With r2SCAN+rVV10, we obtain for the reaction Si-H + H2 → Si-H + H2 of one molecule with one Si-H bond in hydrogenated amorphous silicon nitride (SiN:H) with 20% H (modelled as Si44N62H26) (at one 1.48 Å bond picked for a low transition state, with the attacked Si bonded to 1 H and 3 N, and the leaving H to 1 Si) (remark: this method missed its lab check on reaction energies; the glass is a bond-switching model; an exchange, so it measures only a rearrangement of the glass) a reaction Gibbs energy including by-product desorption to the gas phase at 25 °C and 1 bar of each gas of 0.00 eV, a reaction Gibbs energy including by-product desorption to the gas phase at 400 °C and 1 bar of each gas of 0.00 eV and a reaction Gibbs energy including by-product desorption to the gas phase at 900 °C and 1 bar of each gas of 0.00 eV.
With r2SCAN+rVV10, we obtain for the reaction Si-H + H2O → Si-OH + H2 of one molecule with one Si-H bond in amorphous SiCN:H dielectric whose H atomic fraction is 39% (represented by Si₃₆N₂₂C₂₈H₅₄) (at one 1.48 Å bond picked for a low product, with the attacked Si bonded to 2 H, 1 N and 1 C, and the leaving H to 1 Si) (remark: this method missed its lab check on reaction energies; the glass is a bond-switching model) a reaction Gibbs energy including by-product desorption to the gas phase at 25 °C and 1 bar of each gas of -1.28 eV, a reaction Gibbs energy including by-product desorption to the gas phase at 400 °C and 1 bar of each gas of -1.14 eV and a reaction Gibbs energy including by-product desorption to the gas phase at 900 °C and 1 bar of each gas of -0.98 eV.
With r2SCAN+rVV10, we obtain for the reaction Si-O + CH3OH → Si-OCH3 + H-O of one molecule with one Si-O bond in organosilicate glass (SiCOH) with two methyl groups to three Si (modelled as Si27C18O45H54) (at one 1.62 Å bond picked as typical, with the attacked Si bonded to 3 O and 1 C, and the leaving O to 2 Si at an angle of 150° to the bond) (remark: this method missed its lab check on reaction energies; the glass is a bond-switching model) a reaction free energy (25 °C, 1 bar of each gas) of 0.73 eV, a reaction free energy (400 °C, 1 bar of each gas) of 1.37 eV and a reaction free energy (900 °C, 1 bar of each gas) of 2.16 eV.
With r2SCAN+rVV10, we obtain for the reaction P-O + HF → P-F + H-O of one molecule with one P-O bond in Si₃₂P₄O₇₄ model of phosphosilicate glass with one phosphorus atom per eight silicon atoms (attack on P with 4 O ligands, at one bond of length 1.58 Å selected for a low TS, leaving O attached to 1 P and 1 Si at 137° relative to the bond) (remark: this method missed its lab check on reaction energies; the glass is a bond-switching model) a reaction free energy (25 °C, 1 bar of each gas) of -0.18 eV, a reaction free energy (400 °C, 1 bar of each gas) of 0.39 eV and a reaction free energy (900 °C, 1 bar of each gas) of 1.12 eV.